DFT results

[r2SCAN meta-GGA] Mg₃Hf₃Os₂In₂ intermetallic in P4/mmm: formation energy per atom = -0.34 eV atom⁻¹
[r2SCAN+rVV10] sodium chromium chloride Na₂CrCl₄ in P2₁/c: maximum atomic magnetic moment μ_max = 3.42 Bohr magnetons, magnetization = 0.00 T, E(lowest non-FM order) − E(FM) = -5 meV per magnetic atom